Calculated properties

Crystal	Space group	Functional	Remark	Formation energy [eV atom⁻¹]
CsSbS2	R3m	RPA@r2SCAN	doubtful: it includes the strain energy of another functional's geometry	-0.80
B4PAs2Sb	Pmm2	PET-OMat-S (machine-learned potential)	-	0.06
SrCaAg2	Fm-3m	DFT (LDA)	-	-0.26
CsSnGaF6	P1	PET-MAD-S 1.6+D3(BJ) (machine-learned potential)	-	-2.83
FeCo4Ga3	P4/mmm	rev-vdW-DF2	doubtful: it includes the strain energy of another functional's geometry	-0.23
Pt5PdGe2Si	Amm2	DFT (LDA)	-	-0.53
ScY3Ag2	P4/mmm	MACE-MPA-0 (machine-learned potential)	-	-0.20
TaNbTi	Imma	hybrid DFT (HSE06)	-	0.14
TaTiSi4	C2/m	DFT-PBEsol	-	-0.49
magnesium thioaluminate	R-3m	HSE06+D3(BJ)	-	-1.44
PtClBr3	Cc	DFT (r2SCAN)	doubtful: it includes the strain energy of another functional's geometry	-0.50
Sn2WS5Se	P3m1	r2SCAN+rVV10	-	-0.50
V2Pd5Pt	I4/mmm	hybrid DFT (HSE06)	not the ground state	-0.51
Mg2CdP2	P3m1	DFT (r2SCAN)	-	-0.55
ordered Zr0.5Hf0.5Ga3	P4/mmm	DFT-PBEsol	-	-0.46
ordered CuScS0.5Te1.5	C2	hybrid DFT (HSE06)	-	-1.04